Computed values

Task: estimate the DFT (PBE) result for a nanosheet of Br2CrO2V (remark: doubtful).
Answer: work function 5.19 eV

Q: What does DFT (PBEsol) give for a neutral Ge vacancy (V_{Ge}) (9-fold site) in ordered Pd2Ge0.5Si0.5 (space group P-6) (36 atoms/cell)?
A: The density of states within about 0.4 eV of the Fermi level is 0.337 states/eV per atom.

Task: estimate the DFT (PBEsol) result for a neutral La vacancy in LaPb3 (space group P4/mmm) (under +1% of biaxial strain in the (001) plane, 32-atom cell).
Answer: mean outward shift of the defect site's first shell of neighbours -0.110 Å and largest shift of a host atom 0.114 Å

Task: estimate the DFT (PBE) result for the (111) surface of L12 Ir3Zr (13.8 Å slab).
Answer: mean distance to the nearest neighbour 2.767 Å, distance between the film's outermost nuclei 11.46 Å and shortest distance between two atoms 2.746 Å